PET-OMAD-S (machine-learned potential) predicts that Al2Ru4NbTi [P4/mmm, tetragonal] has a min. optical phonon freq. at Γ (imag. as negative) of 154.5 1/cm.
GFN1-xTB (tight binding) predicts that Al4PAs2Sb [Pmm2, orthorhombic] has a min. optical phonon freq. at Γ (imag. as negative) of -34.01 1/cm.
PBEsol predicts that WGe2 [I4/mmm] (on the lattice of WSi2) has a min. optical phonon freq. at Γ (imag. as negative) of 208.9 1/cm.
MACE-MPA-0 (machine-learned potential) gives SnSi5C6 [P3m1, trigonal] a min. optical phonon freq. at Γ (imag. as negative) of 84.35 1/cm.
SevenNet-0 (machine-learned potential) gives Ta2NbN3 [Amm2] a min. optical phonon freq. at Γ (imag. as negative) of 99.30 1/cm.
LDA predicts that an isolated sheet of SnSe (tin selenide) (ε_biax = +0.75% in plane) has a min. optical phonon freq. at Γ (imag. as negative) of 41.20 1/cm.
MACE-MPA-0 (machine-learned potential) gives PbHfSr2O6 [I4/m, tetragonal] a min. optical phonon freq. at Γ (imag. as negative) of -100.3 1/cm.
PBEsol gives PtVTi2 [Fm-3m, cubic] a min. optical phonon freq. at Γ (imag. as negative) of 194.5 1/cm.